Simulation summary

mullite-type Bi2Al4O9(010)/tetragonal SnO2(100) heterojunction by r2SCAN+rVV10 with HSE06 band edges => valence offset (film less substrate) 1.35 eV, conduction offset (film less substrate) 2.36 eV
tetragonal Ga2AsP(100) [zincblende (110)]/cubic Ge(110) heterojunction by HSE06 (remark: not checked against measurements) => valence offset (film less substrate) -0.76 eV, conduction offset (film less substrate) 0.29 eV
orthorhombic Ca2SiO4(100)/hexagonal CdSe(11-20) heterojunction by r2SCAN+rVV10 with HSE06 band edges => valence offset (film less substrate) -1.46 eV, conduction offset (film less substrate) 3.01 eV
hexagonal BN(0001)/monoclinic B4C(010) heterojunction by r2SCAN+rVV10 with HSE06 band edges => valence offset (film less substrate) -0.90 eV, conduction offset (film less substrate) 0.83 eV
P4mm BaTiO3(110) on Fm-3m Rb2Se(110) by r2SCAN+rVV10 with HSE06 band edges => valence offset (film less substrate) -1.75 eV, conduction offset (film less substrate) -1.09 eV
PbFCl-type LaSF(001)/cubic GaSb(100) heterojunction by r2SCAN+rVV10 with HSE06 band edges => valence offset (film less substrate) -2.38 eV, conduction offset (film less substrate) -0.64 eV
rhombohedral Ga2O3(0001)/trigonal GaPO4(0001) heterojunction by r2SCAN+rVV10 with HSE06 band edges => valence offset (film less substrate) 0.79 eV, conduction offset (film less substrate) -1.29 eV
cubic CdSe(110)/β-KBiS2(10-14) heterojunction by r2SCAN+rVV10 with HSE06 band edges => valence offset (film less substrate) 0.12 eV
orthorhombic MgTe2O5(001)/rhombohedral CaCN2(01-12) heterojunction by r2SCAN+rVV10 with HSE06 band edges => valence offset (film less substrate) 0.14 eV, conduction offset (film less substrate) -1.44 eV
monoclinic HfS3(001)/cubic PbTe(100) heterojunction by r2SCAN+rVV10 with HSE06 band edges => valence offset (film less substrate) -1.67 eV
monoclinic Nb2O5(001)/orthorhombic SrH2(001) heterojunction by r2SCAN+rVV10 with HSE06 band edges => valence offset (film less substrate) -2.14 eV, conduction offset (film less substrate) -2.24 eV
cubic Ge(110)/tetragonal CuAlSe2(110) heterojunction by HSE06 (remark: not checked against measurements) => valence offset (film less substrate) 1.25 eV, conduction offset (film less substrate) -0.34 eV
tetragonal PtS(101)/orthorhombic Cs2S3(010) heterojunction by r2SCAN+rVV10 with HSE06 band edges => valence offset (film less substrate) 0.17 eV, conduction offset (film less substrate) -0.68 eV
orthorhombic MoO3(100)/rock-salt MgO(100) heterojunction by r2SCAN+rVV10 with HSE06 band edges => valence offset (film less substrate) -1.49 eV, conduction offset (film less substrate) -4.97 eV
rhombohedral GeTe(11-20)/monoclinic As2Te3(201) heterojunction by r2SCAN+rVV10 with HSE06 band edges => valence offset (film less substrate) 0.51 eV, conduction offset (film less substrate) 0.55 eV
P-4m2 Si3Ge(110) [diamond structure (100)] on I-42d ZnSnP2(100), fit 2 by HSE06 (remark: not checked against measurements) => valence offset (film less substrate) -0.05 eV, conduction offset (film less substrate) -0.93 eV
P42/mmc PtS(101) on Cmc21 Gd3GaO6(110) by r2SCAN+rVV10 with HSE06 band edges (remark: 4f levels left out) => valence offset (film less substrate) 1.92 eV, conduction offset (film less substrate) -1.84 eV
rhombohedral CdCN2(01-12)/layered antiperovskite Na4OI2(001) heterojunction by r2SCAN+rVV10 with HSE06 band edges => valence offset (film less substrate) -0.38 eV, conduction offset (film less substrate) -0.51 eV
P-4m2 InGaAs2(100) [zincblende (110)] on F-43m CuI(110) by r2SCAN+rVV10 with dielectric-dependent hybrid r2SCAN band edges (remark: not checked against measurements) => valence offset (film less substrate) 0.47 eV, conduction offset (film less substrate) -1.87 eV
cubic GaP(100)/tetragonal HfO2(001) heterojunction by r2SCAN+rVV10 with HSE06 band edges => valence offset (film less substrate) 4.07 eV, conduction offset (film less substrate) -0.02 eV
rhombohedral Ba3As2O8(01-12)/orthorhombic MoO3(100) heterojunction by r2SCAN+rVV10 with HSE06 band edges => valence offset (film less substrate) 1.87 eV, conduction offset (film less substrate) 4.93 eV
I-42d ZnSnAs2(110) on I-42d CuInSe2(110) by r2SCAN+rVV10 with dielectric-dependent hybrid r2SCAN band edges (remark: not checked against measurements) => valence offset (film less substrate) 0.33 eV, conduction offset (film less substrate) 0.18 eV
zinc-blende BeTe(110)/tetragonal ZnGeAs2(110) heterojunction by r2SCAN+rVV10 with dielectric-dependent hybrid r2SCAN band edges (remark: not checked against measurements) => valence offset (film less substrate) -0.50 eV, conduction offset (film less substrate) 1.25 eV
tetragonal CdSiAs2(110)/tetragonal ZnGeAs2(110) heterojunction by HSE06 (remark: not checked against measurements) => valence offset (film less substrate) -0.27 eV, conduction offset (film less substrate) 0.15 eV
monoclinic Cu2SiS3(010)/half-Heusler NbFeSb(110) heterojunction by r2SCAN+rVV10 with HSE06 band edges => valence offset (film less substrate) -0.33 eV, conduction offset (film less substrate) 0.92 eV
hexagonal CrSi2(10-10)/chalcopyrite ZnSnSb2(110) heterojunction by r2SCAN+rVV10 with HSE06 band edges => valence offset (film less substrate) -0.21 eV, conduction offset (film less substrate) 0.81 eV
cubic CdSe(100)/cubic CdS(100) heterojunction, fit 2 by r2SCAN+rVV10 with HSE06 band edges => valence offset (film less substrate) 0.57 eV
cubic CaF2(111)/cubic RbCl(100) heterojunction by r2SCAN+rVV10 with HSE06 band edges => valence offset (film less substrate) -2.08 eV, conduction offset (film less substrate) 1.12 eV
SiO2(100) (I-42d)/tetragonal AlInP2(100) [zincblende (110)] heterojunction by r2SCAN+rVV10 with HSE06 band edges => valence offset (film less substrate) -3.86 eV, conduction offset (film less substrate) 1.78 eV
trigonal SnSe2(0001)/monoclinic LuNbO4(010) heterojunction by r2SCAN+rVV10 with HSE06 band edges => valence offset (film less substrate) 1.93 eV, conduction offset (film less substrate) -2.00 eV
rhombohedral ZnSnF6(01-12)/monoclinic Ta2O5(100) heterojunction by r2SCAN+rVV10 with HSE06 band edges => valence offset (film less substrate) -1.53 eV, conduction offset (film less substrate) 0.11 eV
cubic CeO2(111)/cubic Ge(111) heterojunction by r2SCAN+rVV10 with HSE06 band edges => valence offset (film less substrate) -2.06 eV, conduction offset (film less substrate) 0.75 eV